Formula  Space group  System  Method  a-axis lattice thermal conductivity of a single 100 nm grain [W/m-K]  Grain-interior phonon thermal conductivity parallel to b at 100 nm grain size [W/m-K]  Grain-interior phonon thermal conductivity parallel to c at 100 nm grain size [W/m-K]
Ba2InGaO5  Imma  at 300 K  r2SCAN  2.2  1.1  1.5
Ba2SrSc2O6  I4/mmm, No. 139  temperature: 300 K  r2SCAN  3.9  3.9  1.7